DFT results

compound	space group	system	method	remark	isotropic HFCC of ²⁹Si [MHz]	²⁹Si anisotropic hyperfine parameter b (with A∥ = a + 2b) [MHz]
diamond cubic Si	Fd$\bar{3}$m, no. 227	substitutional magnesium atom (Mg$_{\mathrm{Si}}$), charge -1, spin 1/2, about C3v symmetry, nucleus: Si with 3 Si at 2.32 to 2.33 Å and 1 Mg at 2.66 Å, with the most spin	PBEsol on HSE06 geometries	the isotropic part lacks core polarization	-66.8	-34.6